($\bar{1}$11) facet of monoclinic HfO$_2$ hydroxylated to 2.3 terminal and 2.3 bridging OH sites per nm², band of the Mo-O stretch of O bonded to three Hf and Mo (mixed with the symmetric Mo-F stretch of F bonded to Hf and Mo; one mode per cell) at the reacting site after the step O-H* + MoF6 → O-MoF5* + HF, 1.3 nm² surface cell | rev-vdW-DF2 (remark: other bonds also changed, which the equation doesn't show; the product may have lower forms) | average length of the bonds undergoing the stretching vibration 2.050 Å
β-Si$_3$N$_4$(0001) with surface densities of 6.0 nm⁻² for NH$_2$ and 6.0 nm⁻² for NH, band of the antisymmetric Si-Cl stretch of Cl bonded to Si (one mode per cell) at the reacting site after the step N-H* + SiHCl3 → N-SiHCl2* + HCl, 1.5 nm² surface cell | DFT (PBEsol) (remark: such values missed their lab check in r2SCAN+rVV10; the product may have lower forms; less sure, as it couples to atoms that were held) | harmonic wavenumber 537 1/cm
first transition state in the aqueous cleavage of the Zn-O bond of Zn(OH)(H2O)2-OZn(OH)(H2O)2 (a cluster model of an oxide of In, Ga, Zn or Sn, such as IGZO or ITO) by oxalic acid, 3 further explicit waters, etchant at 1 mol/L, a path on which the metal first binds the new group; at this point: Zn-O forms | ωB97M-V/SMD//B3LYP-D4 | Wiberg bond order of the Zn–O bond being formed 0.03
reaction H2* → 2 H* on Si-terminated PtSi(011) (axes b < a < c) precovered with 15.8 Si per nm², supercell area of 1.58 nm² | rev-vdW-DF2 (remark: not checked against measurements; the surface itself rearranges; the layer rearranges into a lower form than its reference; an adsorbed state may be short-lived; the search may have missed a lower arrangement of the layer) | reaction energy with each species adsorbed separately -1.21 eV
bare (111)-oriented Al, band of the Ru-C stretch of CH2 bonded to C and Ru (mixed with the skeletal bend at C bonded to O and Ru; skeletal bend at Ru bonded to three Al and six C; the higher in wavenumber of 2 such; one mode per cell) at the reacting site after the step Ru(dmbd)(CO)3 → Ru(dmbd)(CO)2* + CO* (dmbd = 2,3-dimethylbutadiene), 1.1 nm² surface cell | r2SCAN+rVV10 (remark: such values missed their lab check in r2SCAN+rVV10; the product may have lower forms) | harmonic wavenumber 372 1/cm | harmonic band position after H → D exchange 348 1/cm
CH$_3$ adsorbed on the mixed aluminum/nickel-terminated (110) face of NiAl already covered with 3.2 PF$_3$ species per square nanometer, supercell area of 0.94 nm² | rev-vdW-DF2 | d$_{min}$(C–Al), adsorbate C to surface Al 2.19 Å | d$_{min}$(C–Ni), adsorbate C to surface Ni 2.24 Å | r(C–H) within the adsorbate 1.11 Å
interstitially incorporated C close to where the SiO$_2$ film meets the 4H-SiC(1$\bar{1}$00) substrate, 1.2 Å into amorphous SiO$_2$ from interface 2, bonded to 1 C + 3 Si at charge +2 and to 4 Si at charge -2 | hybrid DFT (HSE06) (remark: one site in one model; includes a wider rearrangement of the stack; its rebonding leaves an atom further out short of a bond; the defect moves or rebonds away from this site; not converged with the cell's size; its depth differs with its charge; this method missed its lab check) | U_eff = E(q+1) + E(q−1) − 2E(q) at q = +1 1.13 eV
clean InP(110) slab, O atom (bonded to 2 H, and to In of the surface) of intact adsorbed H2O, surface concentration Γ = 0.68 nm⁻² | HSE06 ΔSCF on r2SCAN+rVV10 geometries (remark: not checked against measurements) | O 1s binding energy shift relative to O bonded to 2 H in gas-phase H$_2$O -1.63 eV
amorphous In-Ga-Zn oxide (In:Ga:Zn = 1:3:2), In atom (bonded to 5 O; 3.13 Å from the defect) at an O vacancy (charge 0; the missing O was bonded to 2 In and 2 Zn; nearest metals Zn at 1.4 Å, In at 1.8 Å, Zn at 2.3 Å, In at 3.1 Å and Zn at 3.2 Å) | LAK on r2SCAN geometries (remark: such values missed their lab check, which had only other elements; a learned potential made the glass; the sign means little, as η is near 1) | nuclear quadrupole interaction constant C_Q(¹¹⁵In) 232 MHz
Mo(CH$_3$)$_2$F$_4$ + Al(CH$_3$)$_3$ → Mo(CH$_3$)$_3$F$_3$ + Al(CH$_3$)$_2$F (gas-phase ligand exchange) | PW6B95-D3(BJ)//ωB97X-D3(BJ) (remark: not checked against measurements; a lower saddle may exist) | activation enthalpy at 298 K relative to the separated reactants on the singlet surface -41.5 kJ mol⁻¹
aluminium nitride, Mn$_\text{Al}$ center, charge +1, spin 3/2, about Cs symmetry, nucleus: Mn with 4 N at 1.87 to 1.90 Å, part of the defect and with the most spin | hybrid DFT (HSE06) (remark: not checked against measurements) | C$_Q$(⁵⁵Mn) 74.4 MHz | asymmetry parameter η 0.88
surface reaction CH$_3$NCH$_2$* → CH$_3$NCH* + H* on aluminum-terminated D023-ZrAl$_3$(110) | rev-vdW-DF2 | d$_{TS}$(C-H), breaking bond 1.59 Å | abs(ν$_{imag}$) at the TS, rigid slab 798 1/cm | Q$_{ads}$^TS (Bader, net) -1.87 e | ZPVE correction to the forward barrier height -0.16 eV
polar orthorhombic (Pca21) HfO2 with Ba on 3.12% of the cation sites and W on 3.12% of the cation sites, stress-free, one quasi-random Hf30BaWO64 cell, uniform polarization reversal through the tetragonal structure | DFT (PBEsol) (remark: not checked against measurements; the tetragonal structure is distorted) | transition-state energy for polarization switching, relative to the initial polar state 56.8 meV per formula unit | energy difference between the reversed and initial states at fixed dopant positions -10.4 meV per formula unit | ½ΔP on switching, c-axis component 52.7 μC/cm²
added Ru atom in a-SrTiO$_3$, defect charge +1, energetically preferred site of each cell, arithmetic mean over cells | DFT (r2SCAN) (remark: a learned potential made the glass) | atoms-in-molecules (AIM) charge on Ru 0.74 e | spin moment of the whole cell (N↑ − N↓) 1 Bohr magnetons
reaction Ir(cyclo[CCHCHCHCH])* → Ir* + cyclo[CCHCHCHCH]* on Si-terminated IrSi(011) (axes b < a < c) precovered with 15.3 Si per nm², supercell area of 1.57 nm² | harmonic transition-state theory on rev-vdW-DF2 (remark: this method missed its lab check on clean surfaces' barriers; the surface itself rearranges; an adsorbed state may be short-lived; the saddle has no imaginary mode on a rigid slab; the layer is metastable) | log10 k$_b$ (s⁻¹ per site, unit coverages) at 300 °C -0.3
the gas-phase dissociative electron attachment e⁻ + SbCl3(OMe2) → SbCl2(OMe2)⁻ (as loosely held pieces) + Cl | r2SCAN-D4//ωB97X-D3(BJ) (remark: not checked against measurements; a ground state's spin is unsure) | thermochemical threshold at 0 K 1.75 eV
O interstitial close to the Si(001)/SiO$_2$ interface, 7.0 Å into the Si from interface 1, bonded to 2 Si at charge 0 | TASK (remark: one site in one model; shallow levels aren't counted) | stable charge state throughout the Si band gap 0.00 e
added W atom in a-SiCN:H (H content 39 at.%), defect charge 0, energetically preferred site of each cell, arithmetic mean over cells | DFT (r2SCAN) (remark: the glass is a bond-switching model) | atoms-in-molecules (AIM) charge on W 1.48 e | spin moment of the whole cell (N↑ − N↓) 0.0 Bohr magnetons
clean GaN(10$\bar{1}$0) slab, surface N atom (bonded to 3 Ga, and to Ti of the adsorbate; 0.1 Å above the adsorbate-free surface's top heavy atom) beside intact adsorbed Ti(NMe2)4, surface concentration Γ = 1.01 nm⁻² | r2SCAN+rVV10 (remark: partly dissociated, with a bond stretched by over 18%) | d(N–Ga) 1.96 Å | N(surface)-Ti(adsorbate) bond distance 2.02 Å
single Au atom adsorbed on the Ru(0001) surface at a biaxial tensile strain of 3% | transition-state theory on PBEsol with r2SCAN+rVV10's prefactor (remark: not checked against measurements) | single-path hopping rate in the most favorable direction at 25 °C 7e+09 s⁻¹ | single-path hopping rate in the most favorable direction at 100 °C 1.9e+10 s⁻¹
elemental silicon, Ti$_\text{i}$ center, charge 0, spin 1, about C3v symmetry, nucleus: Si with 4 Si at 2.36 Å, 5.96 Å from the atom with the most spin, mean of 3 alike | DD-PBE0 on HSE06 geometries (remark: the ground state is unsure; the isotropic part lacks core polarization) | isotropic HFCC of ²⁹Si 3.30 MHz | ²⁹Si anisotropic HFCC A$_{aniso}$ (A∥ = A$_{iso}$ + 2A_aniso) -0.10 MHz
La$_2$Si$_2$O$_7$ (amorphous), reaction Si-O + H2S → Si-SH + H-O of one molecule with one Si-O bond, at one 1.58 Å bond picked for a low product, with the attacked Si bonded to 4 O, and the leaving O to 1 Si and 2 La at angles of 103° and 147° to the bond, in the product | r2SCAN+rVV10 (remark: a learned potential made the glass; other bonds change too; the molecule falls apart with no barrier; the attacked bond doesn't fully break) | d(Si–O) between the attacked and leaving atoms 1.64 Å | interatomic distance from the attacked Si center to the S of the reacting molecule 2.43 Å | d(S_molecule–H_transferred) 3.86 Å | interatomic distance between the departing O and the migrating H 1.03 Å
MoO2F2 adsorbed on Mo(110) precovered with 10.7 NH per nm², 1.12 nm² cell | rev-vdW-DF2 (remark: this method missed its lab check on clean surfaces; the layer rearranges into a higher form than its reference, and a lower one may exist) | binding energy to the surface (negative if bound) -2.74 eV
polar o-phase (Pca21) HfO$_2$ (111) film with 6 layers of metal ions and vacuum on both sides, P along c, 1 × (+OH⁻ positive face, +H⁺ negative face), 2 La-for-Hf substitution and 1 V_O per 45 Å² surface cell, dopants in the first cation layer at the P-tail face | PBEsol on r2SCAN+rVV10 geometries (remark: not checked against measurements; includes a lasting rearrangement of the host; sensitive to the arrangement of H) | doping-induced change in the vacuum level difference (positive polar surface minus negative polar surface) 0.65 eV